DFT results

Q: What does PBEsol give for Ag at the coincidence interface of Cu(111) with N-terminated WC-type TaN(0001) (one solute atom per 0.66 nm², matched at 4:3 surface cells, rotated by 30°, TaN strained by -0.6% and -0.6%) (remark: not checked against measurements; an idealized interface, with no sites tried inside the TaN)?
A: The E_seg,min (from a bulk Cu substitutional site, negative if bound) is -0.06 eV.

Q: What does ωB97M-V//ωB97X-D3(BJ) give for ion-pair production in the gas phase (e + GeF4 → GeF3⁺ + F⁻ + e) (remark: not checked against measurements)?
A: The thermodynamic threshold (T = 0 K) is 11.98 eV.

Task: estimate the PBEsol ΔSCF on HSE06 geometries result for an Al atom (bonded to 3 O at 1.68 to 1.73 Å; 2.0 Å from the defect's centre; 4.6 Å into the amorphous Al2O3 from the interface at the Ga face (0001) of GaN) at an O vacancy (charge +2; 4.8 Å into the amorphous Al2O3 from the interface at the Ga face (0001) of GaN) in a stack of Al2O3 on GaN(0001) (remark: atoms' shifts narrowly missed their lab check; one small model of the interface; the glass has partly ordered; includes a wider rearrangement of the stack; a final state kept from drawing electrons into an empty level; the frozen core made Al's shifts 12% off in test molecules).
Answer: final-state (screening) contribution to the Al 2p binding energy shift relative to the same atom in the defect-free structure -0.04 eV

Task: estimate the harmonic transition-state theory on optB88-vdW//rev-vdW-DF2 result for the surface step C2H5* + O* → C2H4* + OH* on the (111) face of molybdenum (remark: the same calculation in rev-vdW-DF2 missed its lab check on barriers).
Answer: log10 of the forward rate coefficient in s⁻¹ per surface site at 200 °C, for unit coverages of the reactants 3.1, log10 of the forward rate coefficient in s⁻¹ per surface site at 300 °C, for unit coverages of the reactants 4.7, log10 of the forward rate coefficient in s⁻¹ per surface site at 400 °C, for unit coverages of the reactants 5.9 and log10 of the backward rate constant in site⁻¹ s⁻¹ at 300 °C and unit coverages 7.1